First-principles data

Task: estimate the r²SCAN result for ZrNb4Ir5 (P4/mmm).
Answer: shear modulus 95.2 GPa, Young's modulus 254 GPa, Poisson ratio 0.34, density 14.6 g/cm³, hydrostatic bulk modulus 257 GPa and universal anisotropy index 0.55

Task: estimate the r²SCAN result for Li4Pr3Ge4 (Immm).
Answer: unscreened plasma energy of free electrons 2.69 eV, least unscreened plasma energy over polarisations 2.20 eV, lowest plasmon 13.93 eV, sunlight absorbed by an opaque piece 54 %, daylight through a 10 nm film 30 % and width of hyperbolic range 0.00 eV

Q: What does r²SCAN+rVV10 give for Cs2PdBi2 (Cmcm)?
A: The bulk over shear modulus is 2.10, the longitudinal sound speed is 2.06 km/s, the transverse sound speed is 1.11 km/s, the mean sound speed is 1.24 km/s, the Debye temperature is 108 K and the minimum lattice thermal conductivity is 0.20 W/(m K).

Q: What does r²SCAN give for MgPtAuZn (I-4m2)?
A: The field gradient Vzz (Mg) is -0.59 ×10²¹ V/m², the field gradient's asymmetry (Mg) is 0.00, the quadrupole coupling size (Mg) is 2.84 MHz, the highest NQR line (Mg) is 0.853 MHz, the field gradient Vzz (Zn) is -1.69 ×10²¹ V/m² and the field gradient's asymmetry (Zn) is 0.00.

Task: estimate the r²SCAN+rVV10 result for NbBr3 (P-1).
Answer: hole density of states mass 3.5 m_e, effective density of valence states at 300 K 1.6e+20 per cm³ and distance to the next valence band 1.09 eV

Q: What does HSE give for AuHfN (Pmmn)?
A: The computed band gap with spin-orbit coupling is 0.00 eV.

Task: estimate the r²SCAN+rVV10 shifted to the HSE06 gap result for C7H11Cl3O (P-1).
Answer: refractive index at 589 nm (at 37° from c) 1.58, refractive index at 589 nm (at 57° from b) 1.65 and refractive index at 589 nm (at 32° from a) 1.70

Q: What does r²SCAN give for Y2Ni4IrAs3 (P-4m2)?
A: The nearest neighbours (Ni–As) is 2.28 Å, the nearest neighbours (Ni–Ir) is 2.44 Å and the nearest neighbours (Y–Ni) is 3.01 Å.

Task: estimate the r²SCAN result for La2YIn9 (P4/mmm).
Answer: reflectance (450 nm) 69 %, reflectance (550 nm) 74 %, reflectance (633 nm) 73 % and reflectance (650 nm) 73 %

Q: What does r²SCAN+rVV10 give for C5H5NICl (P-1)?
A: The quadrupole coupling size (I) is 87.0 MHz, the highest NQR line (I) is 25.9 MHz, the field gradient Vzz (Cl) is 37.1 ×10²¹ V/m², the field gradient's asymmetry (Cl) is 0.12, the quadrupole coupling size (Cl) is 73.3 MHz and the highest NQR line (Cl) is 36.7 MHz.

Task: estimate the r²SCAN+rVV10 result for rhombohedral BiI3 (R-3).
Answer: elastic constant (C11) 25.2 GPa, elastic constant (C12) 8.1 GPa, elastic constant (C13) 6.0 GPa, elastic constant (C33) 19.3 GPa, elastic constant (C44) 5.9 GPa and elastic constant (C14) 0.0 GPa

Task: estimate the HSE result for KLiOsBr6 (P-31c).
Answer: computed band gap 1.43 eV

Task: estimate the r²SCAN result for the 119Sn Mössbauer spectrum of LaAu2Sn (Fm-3m).
Answer: isomer shift against CaSnO3 or SnO2 (Sn) 2.24 mm/s and quadrupole splitting (Sn) 0.00 mm/s

Q: What does HSE give for ScCuSi (P-62m)?
A: The computed band gap is 0.00 eV.

Task: estimate the r²SCAN result for Cu2GaBS4 (I-4).
Answer: mean Bader basin volume (Cu) 13.4 Å³, mean Bader basin volume (Ga) 12.1 Å³, mean Bader basin volume (B) 4.0 Å³ and mean Bader basin volume (S) 21.8 Å³

Task: estimate the r²SCAN+U shifted to the HSE06 gap result for CsTlNiF6 (Imma).
Answer: onset of direct absorption at 1 per μm 3.58 eV, computed onset above band gap 0.47 eV, onset of direct absorption at 10 per μm 5.46 eV, direct absorption at 589 nm 0.00 per μm and efficiency of an ideal solar cell 0.5 μm thick by direct absorption 1.2 %

Task: estimate the r²SCAN+rVV10 result for C11H10ClNO2S (P-1).
Answer: quadrupole coupling size (S) 43.1 MHz, highest NQR line (S) 23.9 MHz, field gradient Vzz (Cl) 34.7 ×10²¹ V/m², field gradient's asymmetry (Cl) 0.04, quadrupole coupling size (Cl) 68.6 MHz and highest NQR line (Cl) 34.3 MHz

Q: What does r²SCAN+SOC give for Cs2KGdAt6 (Fm-3m)?
A: The orbital moments (spins along a, Gd) is 0.059 μB.

Task: estimate the r²SCAN+U result for MnTaV2O8 (Cmmm).
Answer: nearest neighbours (V–O) 1.88 Å, nearest neighbours (Mn–O) 1.95 Å and nearest neighbours (Ta–O) 1.95 Å

Task: estimate the r²SCAN+rVV10 result for Sr2In3Bi2 (C2/m).
Answer: states at the Fermi level 0.41 per eV per atom

Q: What does r²SCAN+U give for SrNi2(AsO4)2 (R-3)?
A: The hole mass (in the ab plane) is 8.6 m_e and the hole mass (along c) is 5.0 m_e.

Task: estimate the r²SCAN result for BaCuSi2As3 (Pnma).
Answer: mean Bader charge (Ba) 1.42 e, mean Bader charge (Cu) 0.13 e, mean Bader charge (Si) 0.86 e and mean Bader charge (As) -1.09 e

Q: What does r²SCAN give for TaRuSi (Ima2)?
A: The electrons per atom (filled shells, Ta 5d) is 4.0, the band centre from the Fermi level (filled shells, Ta 5d) is -3.37 eV, the electrons per atom (filled shells, Ru 4d) is 7.4, the band centre from the Fermi level (filled shells, Ru 4d) is -3.39 eV, the electrons per atom (filled shells, Si 3p) is 2.9 and the band centre from the Fermi level (filled shells, Si 3p) is -4.58 eV.

Q: What does r²SCAN give for ordered BaIn0.5Al0.5 (Amm2)?
A: The width of hyperbolic range is 0.00 eV and the mean interband ε2 from 800 to 2500 nm is 25.